First-principles data

- InCsBr3 (Imm2, orthorhombic): r2SCAN heat of formation -1.54 eV per atom
- Ag2AsS3 (Imm2): r2SCAN heat of formation -0.13 eV per atom
- Zn3Ir6Mo2Cr (Cmmm, orthorhombic): MACE-MPA-0 (machine-learned potential) heat of formation -0.25 eV per atom
- In2GaAs2Sb (P3m1, trigonal): PBEsol heat of formation -0.12 eV per atom
- Al2ScInSb4 (I-4, tetragonal): BLYP (remark: doubtful: it includes the strain energy of another functional's geometry) heat of formation -0.37 eV per atom
- Sc6TeSe12 (R-3, rhombohedral): SevenNet-0 (machine-learned potential) heat of formation -1.27 eV per atom
- CdHOF (Pmn2_1, orthorhombic): r2SCAN+D3(BJ) heat of formation -1.70 eV per atom
- BaCuAgO2 (C2/c): PBEsol heat of formation -1.28 eV per atom
- Al3Rh (Pm-3n, cubic): LAK (remark: doubtful: it includes the strain energy of another functional's geometry) heat of formation -0.62 eV per atom
- Cu2SrMg (P6_3/mmc, hexagonal): AM05+SOC (remark: doubtful: it includes the strain energy of another functional's geometry) heat of formation 0.00 eV per atom
- YRbK2I6 (R3, rhombohedral): WC (remark: doubtful: it includes the strain energy of another functional's geometry) heat of formation -1.84 eV per atom
- Cs3PS3 (R3m, rhombohedral): r2SCAN heat of formation -1.13 eV per atom
- Al5N3P2 (R3m, rhombohedral): r2SCAN heat of formation -0.91 eV per atom
- Cu2MgSiO4 (C2/m): TM heat of formation -1.88 eV per atom
- PbGa2MgN4 (I-42m, tetragonal): PBEsol heat of formation -0.26 eV per atom
- Cu4Cd2SiGeS8 (Pm): r2SCAN+D3(BJ)-ATM heat of formation -0.64 eV per atom